Calculated properties

Compound & Symmetry & System & Functional & Result \\
\hline
Sc5HfZn6 & - & slab model of the (010) surface, film thickness ~14 Å, {110}-oriented with respect to the parent cubic axes & vdW-DF & density of electronic states g(E) within roughly 0.2 eV on either side of the Fermi level 1.110 states/eV per atom \\
Ca2RuRhO6 & C2/m & - & DFT (PBEsol) & density of electronic states g(E) within roughly 0.2 eV on either side of the Fermi level 0.667 states/eV per atom; spin polarization near E_F -9.67 %; G_H 82.91 GPa; isotropic Young's modulus in the Voigt–Reuss–Hill (VRH) scheme 214.6 GPa; highest spin magnetic moment among all atomic sites 0.175 μ_B; Poisson's ratio from the Hill-averaged bulk and shear moduli 0.294 \\
SrPd5Bi2 & Immm & (001) surface, 5.7 Å film & DFT (PBEsol) & density of electronic states g(E) within roughly 0.2 eV on either side of the Fermi level 0.876 states/eV per atom \\
RuIr(11-20) surface & P-6m2 & 6.8 Å slab & rev-vdW-DF2 & density of electronic states g(E) within roughly 0.2 eV on either side of the Fermi level 1.460 states/eV per atom \\
Au3In3Sb(10-11) surface & R-3 & 13.2 Å slab & HSEsol & density of electronic states g(E) within roughly 0.2 eV on either side of the Fermi level 0.301 states/eV per atom \\
V4AuAsN2(11-20) surface & P-6m2 & 4.5 Å slab & r2SCAN+SOC & density of electronic states g(E) within roughly 0.2 eV on either side of the Fermi level 0.828 states/eV per atom \\
Sc3AgIn2 & P-3m1 & (10-10) surface, 8.5 Å film & r2SCAN+rVV10 & density of electronic states g(E) within roughly 0.2 eV on either side of the Fermi level 0.921 states/eV per atom \\
AuInSb(110) surface & F-43m & 11.8 Å slab & r2SCAN+SOC & density of electronic states g(E) within roughly 0.2 eV on either side of the Fermi level 0.475 states/eV per atom \\
MgY6Ru5(001) surface & Immm & 21.6 Å slab & rev-vdW-DF2 & density of electronic states g(E) within roughly 0.2 eV on either side of the Fermi level 0.744 states/eV per atom \\
NbPdSi(10-10) surface & P-62m & 9.2 Å slab & mBEEF & density of electronic states g(E) within roughly 0.2 eV on either side of the Fermi level 0.549 states/eV per atom \\
Ta2MoMn & P4/mmm & (110) surface, 11.0 Å film & DFT (PBEsol) & density of electronic states g(E) within roughly 0.2 eV on either side of the Fermi level 0.907 states/eV per atom \\
SrCa4Mg & - & slab model of the (110) surface, approximately 8 Å thick, indexed in the unit cell of the ordered structure & hybrid DFT (HSE06) & density of electronic states g(E) within roughly 0.2 eV on either side of the Fermi level 0.861 states/eV per atom \\
Au3Zn(11-20) surface & P-6m2 & 4.4 Å slab & hybrid DFT (HSE06) & density of electronic states g(E) within roughly 0.2 eV on either side of the Fermi level 0.290 states/eV per atom \\
TaAu5 & P4/mmm & - & OFR2 & density of electronic states g(E) within roughly 0.2 eV on either side of the Fermi level 0.481 states/eV per atom \\
Mg3Y3PtSi2(10-10) surface & P-62m & 18.6 Å slab & DFT (LDA) & density of electronic states g(E) within roughly 0.2 eV on either side of the Fermi level 0.451 states/eV per atom \\
BaPdCuGa2(110) surface & P4/nmm & 8.7 Å slab & DFT (r2SCAN) & density of electronic states g(E) within roughly 0.2 eV on either side of the Fermi level 0.551 states/eV per atom \\